Calculated properties

When monoclinic indium bismuth sulfide InBiS₂ (P2/c) is calculated with DFT (PBEsol), the formation energy from the elements is -0.4 eV per atom. When tetragonal manganese aluminum silicide Mn₂AlSi (I4mm) is calculated with OFR2, the formation energy from the elements is -0.2 eV per atom. When rhombohedral Zn-Ni-In compound Zn₂Ni₃In (R3̄m) is calculated with r2SCAN meta-GGA, the formation energy from the elements is 0.1 eV per atom. We ran SevenNet-l3i5 (machine-learned potential) on Ti4MoAl3 (P4/mmm) and found that its formation energy from the elements is -0.4 eV per atom. We ran DFT-LDA on Y4AgZn (P4/mmm) and found that its formation energy from the elements is -0.2 eV per atom. We ran SevenNet-l3i5 (machine-learned potential) on orthorhombic Sc₃Se₂S (Cmcm) and found that its formation energy from the elements is -1.7 eV per atom. When tetragonal CuAgB₂S₄ (I4̄) is calculated with r²SCAN+D4, the formation energy from the elements is -0.4 eV per atom. When orthorhombic Rh-Cd-Cu compound Rh₂CdCu₃ (Cmmm) is calculated with DFT (PBEsol), the formation energy from the elements is 0.1 eV per atom. When BaAgSn3 (I4mm) is calculated with vdW-DF, the formation energy from the elements is -0.4 eV per atom. When hexagonal Cu-Au-Al compound Cu₆AuAl (P6̄m2) is calculated with HSE06 hybrid DFT (remark: doubtful: it includes the strain energy of another functional's geometry), the formation energy from the elements is -0.1 eV per atom. When tetragonal MgGeP₂ (I4̄2d) is calculated with vdW-DF-cx, the formation energy from the elements is -0.3 eV per atom. We ran r2SCAN meta-GGA on tetragonal V-Fe-Co-Al compound V₄FeCo₅Al₂ (I4/mmm) and found that its formation energy from the elements is -0.3 eV per atom. When rhombohedral MgZn₄S₃Se₂ (R3m) is calculated with PBEsol+D3(BJ), the formation energy from the elements is -0.9 eV per atom. When Al7P4Sb2As (P1) is calculated with SevenNet-l3i5 (machine-learned potential), the formation energy from the elements is -0.4 eV per atom. When tetragonal Cd₂SnGeP₄ (I4̄) is calculated with MS-B86bl (remark: doubtful: it includes the strain energy of another functional's geometry), the formation energy from the elements is -0.1 eV per atom. When monoclinic Al₃GaS₄Te₂ (Cm) is calculated with HSE06 hybrid DFT, the formation energy from the elements is -0.9 eV per atom.